{"compound": "Y2Sc2AlN5 (100) surface", "space_group": "C2/m", "system": "14.1 Å film", "method": "r2SCAN", "mean nearest-neighbour (NN) spacing [Å]": 2.141, "film thickness (nucleus to nucleus) [Å]": 12.82, "shortest interatomic distance [Å]": 1.852}